Calculated properties

Crystal & Space group & System & Method & Result \\
\hline
Ti₆N & P3̄1m, no. 162 & (21̄1̄1) surface plane & r²SCAN & work function 3.92 eV \\
TlTa₆₃N₆₄ & Fm3̄m, no. 225 & no spin & r²SCAN & density 15.01 g/cm³; cohesive energy 7.27 eV/atom; states at Fermi level 0.323 per eV per atom \\